[HSE06 on r2SCAN+rVV10 geometries] free-standing (001) slab of polar orthorhombic (Pca21) Hf0.5Zr0.5O2 with 6 cation layers, polar axis c, Hf and Zr in alternate planes, with 1 H2O taken up on each face per 26 Å² cell, faces named by its polarization as cut (remark: not checked against measurements; the film left that phase as it relaxed, and what it became depends on the search; sensitive to the arrangement of H; the k-mesh can miss a band edge): IE (positive polar face) = 7.73 eV, IP on the negative side of the polarization = 7.19 eV, EA of the positively polarized surface = 2.06 eV, depth of the conduction band minimum below the vacuum level of the negative polar face = 1.51 eV, calculated bandgap energy (counting any surface states) = 5.7 eV
[LAK on r2SCAN geometries] amorphous indium gallium oxide with an atomic In:Ga ratio of 1:2, Ga atom (bonded to 4 O at 1.82 to 1.85 Å), defect-free, quenched sample 1 (remark: such values missed their lab check; a learned potential made the glass): C_Q(⁷¹Ga) = 19.8 MHz